Calculated properties

When the band of the antisymmetric Si-C stretch of CH3 bonded to Si (mixed with the rock of CH3 bonded to Si; 2 modes per cell) at the reacting site after the step O-H* + SiMe3(NMe2) → O-SiMe3* + HNMe2 on amorphous Al2O3 surface model (OH coverage = 7.2 nm⁻²) (cell covering 1.1 square nanometres) is calculated with r2SCAN+rVV10 (remark: not checked against measurements; one small patch, and a learned potential made the glass; the product may have lower forms), the IR intensity per cell from the dynamic dipole normal to the surface is 1.7 km/mol. We ran DFT-PBEsol on the band of the antisymmetric deformation of CH3 bonded to O (mixed with the antisymmetric deformation of CH3 bonded to C; 2 modes per cell) at the reacting site after the step N-H* + Hf(MeCp)2Me(OMe) → N-Hf(MeCp)2(OMe)* + CH4 on β-Si3N4(0001) with NH2 and NH coverages of 6.0 and 6.0 nm⁻² (cell covering 1.5 square nanometres) (remark: not checked against measurements; the product may have lower forms; rough, from few k-points) and found that its integrated IR absorption intensity per cell, summed over both in-plane polarisations is 27 km/mol. We ran r2SCAN+rVV10 on the band of the O-H stretch of hydrogen-bonded OH bonded to Si (the lower in wavenumber of 2 such; one mode per cell) at the reacting site before the step O-H* + SiH3(NiPr2) → O-SiH3* + HNiPr2 on amorphous SiO2 surface model (OH coverage = 4.1 nm⁻²) (cell covering 1.5 square nanometres) (remark: not checked against measurements; one small patch, and a learned potential made the glass) and found that its IR intensity per cell from the dynamic dipole normal to the surface is 30 km/mol. We ran rev-vdW-DF2 on the band of the rock of SiH2 bonded to Cl and Si (mixed with the motion of the slab's own bonds; one mode per cell) at the reacting site before the step SiH2Cl* → SiH* + HCl(g) (at two bonded surface atoms (Si-SiH2Cl and Si-H)) on otherwise H-covered Si(110) (1.3 nm² cell) (remark: not checked against measurements) and found that its IR intensity per cell from the dynamic dipole normal to the surface is 0.0 km/mol. We ran r2SCAN+rVV10 on the band of the O-H stretch of OH bonded to Hf (one mode per cell) at the reacting site before the step O-H* + WF6 → O-WF5* + HF on hydroxyl-terminated monoclinic HfO2(-111) with 2.3 terminal and 2.3 bridged OH per nm² (cell covering 1.3 square nanometres) (remark: not checked against measurements) and found that its IR intensity per cell from the dynamic dipole normal to the surface is 13 km/mol.